First-principles data

* N_Si defect 3.0 Å beneath the Co/Si-terminated (100) surface of CoSi, N relaxes off the site: rev-vdW-DF2 (remark: this method missed its lab check on pure metals; run without spin, though it may be magnetic) impurity segregation energy, E(this site) − E(same site type 4.4 Å deep) -0.36 eV
* silicon [P6_3/mmc, hexagonal], interstitial H at the I3 (T2) stacking fault on (0001), charge +1: r2SCAN (remark: not checked against measurements) ΔE_seg (most stable site in or adjacent to the fault, < 0 if bound) -0.022 eV